Simulation summary

When an O vacancy at the 180° domain wall on (010) in polar orthorhombic (Pca2₁) HfO$_{2}$ (with the tetragonal pattern reversed and the polar layers in register, which is locally Pbca, charge +2, defect at (0.25, 0.75, 0.25) of the non-polar parent's cell, 3-fold O site, one defect per 53 Å² of wall, wall moving with oxygen staying in its cation tetrahedron) is calculated with r2SCAN+rVV10 (remark: not checked against measurements; the top may be too high, as the path runs back on itself; uncorrected for its images' field, which can attract the wall), the barrier for the wall to step through the defect (easier direction) is 0.613 eV, the barrier for the wall to step through the defect (harder direction) is 0.700 eV, the highest overall climb for the wall to pass the defect (easier direction) is 2.129 eV and the highest overall climb for the wall to pass the defect (harder direction) is 2.129 eV.